Q: What does HSE06 hybrid DFT give for KAgMg2F6 (No. 123)?
A: The calculated Eg^dir is 5.57 eV.

Task: estimate the HSE06 hybrid DFT result for ordered Ga0.5Al0.5Sb (No. 160).
Answer: calculated Eg^dir 1.05 eV